Computed values

compound	space group	case	theory	result
tetragonal Sc2NiGa8 intermetallic	P4/mmm, tetragonal	-	DFT-r2SCAN	modulus of elasticity in shear 46 GPa; modulus of elasticity in tension 119 GPa
trigonal BiPt2Te3 (bismuth platinum telluride)	P-3m1, trigonal	-	r2SCAN, from the optical spectrum	ħω_p (Drude) 4.45 eV
Zr6Mn7	C2/m	(20-3) surface	r2SCAN+rVV10	surface energy γ 2.18 J m-2
cubic ZrVF6 (zirconium vanadium fluoride)	Fm-3m, cubic	-	DFT-HSE06	computed Eg^dir 3.29 eV